amorphous In-Ga-Zn-O (In:Ga:Zn = 3:1:2), O atom (bonded to 1 In and 2 Ga; 3.21 Å from the defect) at interstitial H (charge -1; as a hydroxyl; nearest metals Ga at 2.6 Å, In at 2.7 Å, In at 2.7 Å, Zn at 2.8 Å and Zn at 2.8 Å) | r²SCAN (remark: not checked against measurements; a learned potential made the glass; metals trap two of the electrons, and in HSE06 such forms are almost never as stable as charge +1; includes a lasting rearrangement of the glass; without the cell's charged background, about 0.2 eV higher per unit of positive charge; with the core hole its sign may differ) | initial-state chemical shift of the O 1s binding energy from its mean in the defect-free film: 0.67 eV | initial-state O 1s core-level binding energy shift relative to the same atom in the defect-free structure: -0.07 eV
amorphous In-Ga-Zn-O (In:Ga:Zn = 4:1:1), O atom (of a hydroxyl; neighbours In at 2.21 Å (which has 5 O), In at 2.39 Å (5 O), In at 2.41 Å (5 O); H at 0.968 Å; 0.97 Å from the defect) at interstitial H (charge -1; as a hydroxyl; nearest metals In at 2.6 Å, In at 2.7 Å, In at 2.7 Å, In at 2.7 Å and In at 2.7 Å) | r²SCAN (remark: not checked against measurements; a learned potential made the glass; the structure isn't a minimum in HSE06; it may ionize in a larger cell; metals trap two of the electrons, and in HSE06 such forms are almost never as stable as charge +1; without the cell's charged background, about 0.2 eV higher per unit of positive charge; with the core hole its sign may differ) | initial-state chemical shift of the O 1s binding energy from its mean in the defect-free film: 0.87 eV | initial-state O 1s core-level binding energy shift relative to the same atom in the defect-free structure: 0.69 eV
amorphous Ga-Zn oxide (Ga:Zn = 1:5), O atom (bonded to 4 Zn; 3.82 Å from the defect) at interstitial H (charge +1; as a hydroxyl; nearest metals Zn at 2.3 Å, Zn at 2.5 Å, Zn at 2.5 Å, Zn at 2.6 Å and Zn at 2.7 Å) | r²SCAN (remark: not checked against measurements; a learned potential made the glass; without the cell's charged background, about 0.2 eV higher per unit of positive charge; with the core hole its sign may differ) | initial-state chemical shift of the O 1s binding energy from its mean in the defect-free film: 0.09 eV | initial-state O 1s core-level binding energy shift relative to the same atom in the defect-free structure: 0.14 eV
amorphous In-Ga-Zn-O (In:Ga:Zn = 3:2:1), O atom (bonded to 2 Ga and 1 Zn; 3.80 Å from the defect) at interstitial H (charge -1; as H on metal; nearest metals In at 1.8 Å, In at 1.9 Å, In at 2.7 Å, In at 3.0 Å and Zn at 3.2 Å) | r²SCAN (remark: not checked against measurements; a learned potential made the glass; usually not the lowest form at this charge; without the cell's charged background, about 0.2 eV higher per unit of positive charge; with the core hole its sign may differ) | initial-state chemical shift of the O 1s binding energy from its mean in the defect-free film: 0.31 eV | initial-state O 1s core-level binding energy shift relative to the same atom in the defect-free structure: -0.15 eV
a-InZnO (In:Zn = 1:2), O atom (neighbours Zn at 1.98 Å (which has 4 O), In at 2.18 Å (5 O), In at 2.23 Å (6 O), Zn at 2.24 Å (3 O); 3.2 Å from the defect) at an O vacancy (charge 0; the missing O was bonded to 3 Zn; nearest metals Zn at 1.5 Å, Zn at 1.7 Å, Zn at 1.7 Å, Zn at 2.9 Å and Zn at 3.2 Å) | r²SCAN (remark: not checked against measurements; a learned potential made the glass; with the core hole its sign may differ) | initial-state chemical shift of the O 1s binding energy from its mean in the defect-free film: 0.10 eV | initial-state O 1s core-level binding energy shift relative to the same atom in the defect-free structure: -0.19 eV
amorphous In-Ga oxide (In:Ga = 1:2), O atom (bonded to 2 In and 2 Ga; 2.54 Å from the defect) at interstitial H (charge +1; as a hydroxyl; nearest metals Ga at 2.3 Å, In at 2.7 Å, Ga at 3.1 Å, In at 3.3 Å and Ga at 3.3 Å) | r²SCAN (remark: not checked against measurements; a learned potential made the glass; without the cell's charged background, about 0.2 eV higher per unit of positive charge; with the core hole its sign may differ) | initial-state chemical shift of the O 1s binding energy from its mean in the defect-free film: 0.22 eV | initial-state O 1s core-level binding energy shift relative to the same atom in the defect-free structure: 0.04 eV
a-GaZnO (Ga:Zn = 1:1), O atom (bonded to 2 Ga and 1 Zn; 3.97 Å from the defect) at an O vacancy (charge +2; the missing O was bonded to 3 Ga; nearest metals Ga at 1.8 Å, Ga at 1.8 Å, Ga at 2.3 Å, Zn at 3.3 Å and Zn at 3.4 Å) | r²SCAN (remark: not checked against measurements; a learned potential made the glass; includes a lasting rearrangement of the glass; without the cell's charged background, about 0.2 eV higher per unit of positive charge; with the core hole its sign may differ) | initial-state chemical shift of the O 1s binding energy from its mean in the defect-free film: -0.48 eV | initial-state O 1s core-level binding energy shift relative to the same atom in the defect-free structure: -0.12 eV
amorphous In-Ga-Zn-O (In:Ga:Zn = 1:1:4), O atom (bonded to 2 In and 2 Zn; 2.57 Å from the defect) at an O vacancy holding two H (charge 0; as two H on metals; the missing O was bonded to 1 In, 1 Ga and 2 Zn; nearest metals Ga at 1.8 Å, Zn at 2.1 Å, In at 2.4 Å, Zn at 2.6 Å and Ga at 3.3 Å) | r²SCAN (remark: not checked against measurements; a learned potential made the glass; with the core hole its sign may differ) | initial-state chemical shift of the O 1s binding energy from its mean in the defect-free film: 0.62 eV | initial-state O 1s core-level binding energy shift relative to the same atom in the defect-free structure: -0.18 eV
amorphous In-Zn oxide (In:Zn = 1:3), O atom (bonded to 4 Zn; 3.84 Å from the defect) at an O vacancy (charge +2; the missing O was bonded to 1 In and 3 Zn; nearest metals Zn at 2.2 Å, Zn at 2.2 Å, In at 2.6 Å, Zn at 2.6 Å and Zn at 3.5 Å) | r²SCAN (remark: not checked against measurements; a learned potential made the glass; without the cell's charged background, about 0.2 eV higher per unit of positive charge; with the core hole its sign may differ) | initial-state chemical shift of the O 1s binding energy from its mean in the defect-free film: -0.18 eV | initial-state O 1s core-level binding energy shift relative to the same atom in the defect-free structure: 0.10 eV
a-InZnO (In:Zn = 2:1), O atom (bonded to 3 In and 1 Zn; 3.06 Å from the defect) at interstitial H (charge -1; as H on metal; nearest metals In at 1.8 Å, In at 1.9 Å, Zn at 2.9 Å, In at 3.0 Å and In at 3.2 Å) | r²SCAN (remark: not checked against measurements; a learned potential made the glass; usually not the lowest form at this charge; without the cell's charged background, about 0.2 eV higher per unit of positive charge; with the core hole its sign may differ) | initial-state chemical shift of the O 1s binding energy from its mean in the defect-free film: -0.33 eV | initial-state O 1s core-level binding energy shift relative to the same atom in the defect-free structure: 0.04 eV
amorphous In-Ga-Zn-O (In:Ga:Zn = 1:4:1), O atom (bonded to 1 In and 2 Ga; 3.00 Å from the defect) at an O vacancy (charge 0; the missing O was bonded to 3 Ga; nearest metals Ga at 1.5 Å, Ga at 1.7 Å, Ga at 2.5 Å, Ga at 3.3 Å and Ga at 3.5 Å) | r²SCAN (remark: not checked against measurements; a learned potential made the glass; with the core hole its sign may differ) | initial-state chemical shift of the O 1s binding energy from its mean in the defect-free film: -0.23 eV | initial-state O 1s core-level binding energy shift relative to the same atom in the defect-free structure: -0.18 eV
amorphous In₂O₃ (a-In₂O₃), O atom (bonded to 4 In; 3.26 Å from the defect) at an O vacancy holding one H (charge +1; as H on metal; the missing O was bonded to 4 In; nearest metals In at 2.3 Å, In at 2.4 Å, In at 2.5 Å, In at 2.6 Å and In at 3.5 Å) | r²SCAN (remark: not checked against measurements; a learned potential made the glass; without the cell's charged background, about 0.2 eV higher per unit of positive charge; with the core hole its sign may differ) | initial-state chemical shift of the O 1s binding energy from its mean in the defect-free film: 0.17 eV | initial-state O 1s core-level binding energy shift relative to the same atom in the defect-free structure: 0.02 eV
amorphous In-Ga oxide (In:Ga = 3:1), O atom (of a hydroxyl; neighbours In at 2.19 Å (which has 6 O), In at 2.24 Å (6 O), In at 2.48 Å (6 O); H at 0.979 Å; 0.98 Å from the defect) at interstitial H (charge +1; as a hydroxyl; nearest metals In at 2.5 Å, In at 2.7 Å, In at 2.9 Å, In at 3.0 Å and In at 3.1 Å) | r²SCAN (remark: not checked against measurements; a learned potential made the glass; without the cell's charged background, about 0.2 eV higher per unit of positive charge; with the core hole its sign may differ) | initial-state chemical shift of the O 1s binding energy from its mean in the defect-free film: 1.11 eV | initial-state O 1s core-level binding energy shift relative to the same atom in the defect-free structure: 1.71 eV
a-InZnO (In:Zn = 5:1), O atom (bonded to 2 In and 1 Zn; to 2 In and 2 Zn without the defect; 2.63 Å from the defect) at an O vacancy holding two H (charge +2; as one H on metal and a hydroxyl; the missing O was bonded to 3 In; nearest metals In at 2.0 Å, In at 2.3 Å, In at 2.7 Å, Zn at 2.8 Å and In at 3.5 Å) | r²SCAN (remark: not checked against measurements; a learned potential made the glass; without the cell's charged background, about 0.2 eV higher per unit of positive charge; with the core hole its sign may differ) | initial-state chemical shift of the O 1s binding energy from its mean in the defect-free film: -0.25 eV | initial-state O 1s core-level binding energy shift relative to the same atom in the defect-free structure: 0.08 eV
a-GaZnO (Ga:Zn = 5:1), O atom (of a hydroxyl; neighbours Ga at 1.91 Å (which has 5 O), Ga at 1.95 Å (3 O); H at 1.007 Å; 1.01 Å from the defect) at interstitial H (charge -1; as a hydroxyl; nearest metals Ga at 2.4 Å, Ga at 2.5 Å, Ga at 2.6 Å, Ga at 2.6 Å and Ga at 2.9 Å) | r²SCAN (remark: not checked against measurements; a learned potential made the glass; metals trap two of the electrons; includes a lasting rearrangement of the glass; without the cell's charged background, about 0.2 eV higher per unit of positive charge; with the core hole its sign may differ) | initial-state chemical shift of the O 1s binding energy from its mean in the defect-free film: 0.55 eV | initial-state O 1s core-level binding energy shift relative to the same atom in the defect-free structure: 0.55 eV
amorphous In-Ga-Zn-O (In:Ga:Zn = 2:1:3), O atom (bonded to 1 In and 3 Zn; 2.56 Å from the defect) at an O vacancy (charge 0; the missing O was bonded to 3 In and 1 Zn; nearest metals In at 2.2 Å, In at 2.3 Å, Zn at 2.4 Å, Zn at 3.2 Å and Zn at 3.2 Å) | r²SCAN (remark: not checked against measurements; a learned potential made the glass; it may ionize in a larger cell; includes a lasting rearrangement of the glass; with the core hole its sign may differ) | initial-state chemical shift of the O 1s binding energy from its mean in the defect-free film: 0.50 eV | initial-state O 1s core-level binding energy shift relative to the same atom in the defect-free structure: 0.03 eV
amorphous In-Ga-Zn-O (In:Ga:Zn = 2:1:2), O atom (bonded to 3 In and 1 Zn; 3.21 Å from the defect) (the higher in shift of 2 such) at an O vacancy with one H 2.2 Å away (charge -1; as H on metal; the missing O was bonded to 2 In and 1 Zn; the metals nearest to the vacant site are Zn at 1.7 Å, In at 2.0 Å, In at 2.4 Å, Zn at 2.9 Å and Ga at 3.5 Å) | r²SCAN (remark: not checked against measurements; a learned potential made the glass; metals trap two of the electrons, and in HSE06 such forms are almost never as stable as charge +1; without the cell's charged background, about 0.2 eV higher per unit of positive charge; with the core hole its sign may differ) | initial-state chemical shift of the O 1s binding energy from its mean in the defect-free film: 0.14 eV | initial-state O 1s core-level binding energy shift relative to the same atom in the defect-free structure: 0.10 eV
a-GaZnO (Ga:Zn = 2:1), O atom (bonded to 3 Ga; 3.36 Å from the defect) at interstitial H (charge -1; as H on metal; nearest metals Ga at 1.6 Å, Ga at 2.5 Å, Ga at 2.9 Å, Ga at 3.0 Å and Ga at 3.2 Å) | r²SCAN (remark: not checked against measurements; a learned potential made the glass; usually not the lowest form at this charge; without the cell's charged background, about 0.2 eV higher per unit of positive charge; with the core hole its sign may differ) | initial-state chemical shift of the O 1s binding energy from its mean in the defect-free film: 0.73 eV | initial-state O 1s core-level binding energy shift relative to the same atom in the defect-free structure: 0.09 eV
amorphous In-Ga-Zn-O (In:Ga:Zn = 2:3:1), O atom (bonded to 3 In; 2.57 Å from the defect) at an O vacancy (charge +2; the missing O was bonded to 1 In and 2 Ga; nearest metals Ga at 1.9 Å, In at 2.0 Å, Ga at 2.2 Å, In at 2.9 Å and Ga at 3.6 Å) | r²SCAN (remark: not checked against measurements; a learned potential made the glass; includes a lasting rearrangement of the glass; without the cell's charged background, about 0.2 eV higher per unit of positive charge; with the core hole its sign may differ) | initial-state chemical shift of the O 1s binding energy from its mean in the defect-free film: -0.16 eV | initial-state O 1s core-level binding energy shift relative to the same atom in the defect-free structure: 0.17 eV
a-InGaO (In:Ga = 1:5), O atom (neighbours Ga at 1.83 Å (which has 4 O), Ga at 1.86 Å (4 O), Ga at 1.93 Å (4 O); 2.45 Å from the defect) at interstitial H (charge -1; as H on metal; nearest metals Ga at 1.7 Å, Ga at 1.8 Å, Ga at 2.7 Å, Ga at 3.2 Å and Ga at 3.2 Å) | r²SCAN (remark: not checked against measurements; a learned potential made the glass; usually not the lowest form at this charge; without the cell's charged background, about 0.2 eV higher per unit of positive charge; with the core hole its sign may differ) | initial-state chemical shift of the O 1s binding energy from its mean in the defect-free film: 0.05 eV | initial-state O 1s core-level binding energy shift relative to the same atom in the defect-free structure: -0.74 eV
a-InZnO (In:Zn = 1:5), O atom (bonded to 1 In and 3 Zn; 3.01 Å from the defect) at an O vacancy (charge +2; the missing O was bonded to 4 Zn; nearest metals Zn at 1.7 Å, Zn at 2.4 Å, Zn at 2.7 Å, Zn at 2.9 Å and In at 3.1 Å) | r²SCAN (remark: not checked against measurements; a learned potential made the glass; includes a lasting rearrangement of the glass; without the cell's charged background, about 0.2 eV higher per unit of positive charge; with the core hole its sign may differ) | initial-state chemical shift of the O 1s binding energy from its mean in the defect-free film: -0.02 eV | initial-state O 1s core-level binding energy shift relative to the same atom in the defect-free structure: 0.14 eV
a-InZnO (In:Zn = 1:1), O atom (neighbours In at 2.06 Å (which has 5 O), In at 2.08 Å (5 O), In at 2.17 Å (4 O); 2.54 Å from the defect) at interstitial H (charge -1; as H on metal; nearest metals In at 1.9 Å, Zn at 2.0 Å, In at 2.2 Å, In at 3.0 Å and In at 3.4 Å) | r²SCAN (remark: not checked against measurements; a learned potential made the glass; usually not the lowest form at this charge; includes a lasting rearrangement of the glass; without the cell's charged background, about 0.2 eV higher per unit of positive charge; with the core hole its sign may differ) | initial-state chemical shift of the O 1s binding energy from its mean in the defect-free film: -0.32 eV | initial-state O 1s core-level binding energy shift relative to the same atom in the defect-free structure: -0.53 eV
amorphous InGaZnO₄ (a-InGaZnO₄), O atom (bonded to 3 In and 1 Ga; 3.81 Å from the defect) at an O vacancy with one H 2.7 Å away (charge -1; as H on metal; the missing O was bonded to 1 In and 3 Zn; the metals nearest to the vacant site are In at 1.4 Å, Zn at 2.2 Å, Zn at 2.4 Å, Zn at 3.0 Å and In at 3.2 Å) | r²SCAN (remark: not checked against measurements; a learned potential made the glass; metals trap two of the electrons, and in HSE06 such forms are almost never as stable as charge +1; includes a lasting rearrangement of the glass; without the cell's charged background, about 0.2 eV higher per unit of positive charge; with the core hole its sign may differ) | initial-state chemical shift of the O 1s binding energy from its mean in the defect-free film: -0.05 eV | initial-state O 1s core-level binding energy shift relative to the same atom in the defect-free structure: -0.04 eV
a-GaZnO (Ga:Zn = 1:2), O atom (bonded to 3 Ga; 3.35 Å from the defect) at an O vacancy holding two H (charge +2; as one H on metal and a hydroxyl; the missing O was bonded to 1 Ga and 3 Zn; nearest metals Zn at 1.7 Å, Zn at 2.0 Å, Zn at 2.9 Å, Ga at 3.0 Å and Zn at 3.1 Å) | r²SCAN (remark: not checked against measurements; a learned potential made the glass; includes a lasting rearrangement of the glass; without the cell's charged background, about 0.2 eV higher per unit of positive charge; with the core hole its sign may differ) | initial-state chemical shift of the O 1s binding energy from its mean in the defect-free film: 1.00 eV | initial-state O 1s core-level binding energy shift relative to the same atom in the defect-free structure: 0.09 eV